Computed values

optB88-vdW run on AlHf4C2Te (11-20) (P-6m2), 6.7 Å film finished: electron work function = 3.87 eV
LDA run on Zn2Pt3Ti2 (0001) (R-3m), 19.9 Å film finished: electron work function = 4.73 eV
vdW-DF2 run on IrCaP (100) (I41md), 8.3 Å film finished: electron work function = 3.75 eV
HSE06 run on SnPd2Ti2 (0001) (R-3m), 14.2 Å film finished: electron work function = 3.59 eV
PBEsol run on InSb5Se4Te5, neutral indium-on-tellurium antisite (In_Te) (site 3 of 5) in a sheet, 30-atom cell (remark: doubtful) finished: electron work function = 4.28 eV
r2SCAN+D3(BJ)-ATM+SOC run on Ru5Mo2 (10-11) (R-3m), 9.3 Å film finished: electron work function = 4.46 eV
r2SCAN run on Ta9Nb2 (C2/m), (001) surface, 10.9 Å film finished: electron work function = 3.73 eV
HSE06 run on IrCo (P-3m1), (10-10) surface, 6.9 Å film finished: electron work function = 5.03 eV
TM run on In4PdPt2, thin film exposing the (10-11) face, about 7 Å thick (on the ordered crystal's own axes), with Ga for the outermost In finished: electron work function = 4.46 eV
revTPSS run on BiSb3SeTe5, magnesium dopant on an antimony site (Mg_Sb) (site 2 of 3) in a sheet, 1 in 6 (remark: doubtful) finished: electron work function = 5.26 eV
HSE06 run on In2Ir2La (100) (I4/mmm), 4.3 Å film finished: electron work function = 3.71 eV
r2SCAN run on Pd5Fe2 (001) (C2/c), 7.0 Å film finished: electron work function = 4.60 eV
r2SCAN+rVV10 run on Nb2MnS6 (C2/m), nanosheet, 2 layers (remark: not the ground state) finished: electron work function = 5.95 eV
r2SCAN+D3(BJ)-ATM+SOC run on AlMoNbTi (110) (P4mm), 9.2 Å film finished: electron work function = 4.71 eV
r2SCAN run on Al4Mo (100) (I4/m), 16.4 Å film finished: electron work function = 4.63 eV
PBEsol run on Zn2CuRu, thin film exposing the (110) face, about 8 Å thick finished: electron work function = 4.71 eV
LDA run on InPd3 (0001) (P63/mmc), 11.3 Å film (remark: doubtful) finished: electron work function = 5.13 eV
HSE06 run on ScPdAg (Cmcm), (010) surface, 13.7 Å film finished: electron work function = 4.09 eV
PBEsol+SOC run on AlGaSc, thin film exposing the (001) face, about 8 Å thick (on the ordered crystal's own axes) finished: electron work function = 3.39 eV
r2SCAN run on In4Ag2Au3 (11-20) (P3m1), 6.7 Å film finished: electron work function = 4.31 eV
PBEsol run on InAgCa2 (001) (Pmma), 10.5 Å film finished: electron work function = 3.40 eV
vdW-DF3-opt1 run on TaTi (001) (P4/nmm), 19.3 Å film finished: electron work function = 3.53 eV
MGGAC run on Pd2Te3 (10-11) (R-3c), 5.8 Å film finished: electron work function = 5.15 eV
LDA run on PtAu5Ag4 (P4/mmm), (110) surface, 8.1 Å film finished: electron work function = 5.06 eV
rev-vdW-DF2 run on La2Pd6P (R-3m), (0001) surface, 11.3 Å film finished: electron work function = 4.43 eV
HSE06 run on Cr6ZrGe6 (10-11) (P6/mmm), 3.8 Å film finished: electron work function = 4.64 eV
r2SCAN run on PtRh3 (0001) (P63/mmc), 8.8 Å film finished: electron work function = 5.39 eV
r2SCAN+rVV10 run on Mg6ZnIn2 (P-62m), (10-10) surface, 7.0 Å film finished: electron work function = 4.01 eV
HSE06 run on NiIr4Y5 (110) (P4/mmm), 4.7 Å film finished: electron work function = 3.21 eV
PBEsol run on PtRhMo (110) (I4mm), 9.7 Å film finished: electron work function = 4.94 eV
r2SCAN+D3(BJ) run on CaHfN2 (R-3m), (10-10) surface, 9.4 Å film finished: electron work function = 3.86 eV
PBEsol run on CuAuPt4 (101) (P4/mmm), 10.7 Å film finished: electron work function = 5.27 eV